Calculated properties

HfCp(NMe2)3 adsorbed on bare Al(111), coverage 0.91 per nm², intact
functional: r²SCAN+rVV10
closest bonding distance of adsorbate N to surface Al: 2.06 Å
largest Hf-N bond length change upon adsorption: 0.234 Å
largest Hf-C bond length change upon adsorption: -0.062 Å
largest C-N bond length change upon adsorption: 0.039 Å

CH3N adsorbed on Al/Ru-terminated RuAl(110)
functional: rev-vdW-DF2
shortest interfacial N–Al bond, adsorbate N to surface Al: 1.90 Å
shortest interfacial N–Ru bond, adsorbate N to surface Ru: 2.02 Å
C–H bond length in the adsorbate: 1.10 Å
C–N bond length in the adsorbate: 1.46 Å